First-principles data

Task: estimate the AM05 result for the (110) surface of TaPt2 in I4/mmm (4.8 Å film).
Answer: work function 4.52 eV

Q: What does r²SCAN give for SrMgAu$_{2}$Zn$_{2}$ (11$\bar{2}$0) in No. 164 (6.7 Å film)?
A: The work function is 3.54 eV.